compound	case	theory	B-Cl bond length (min) [Å]	largest bond length d(B–Cl) [Å]	d(B–N_surf) [Å]	height above the topmost non-hydrogen atom of the adsorbate-free surface [Å]
β-Si3N4(10-10) with 4.5 NH2 and 4.5 NH per nm²	B atom (bonded to 3 Cl, and to N of the surface) of intact adsorbed BCl3, coverage 0.76 per nm²	r²SCAN+rVV10	1.85	1.87	1.58	1.1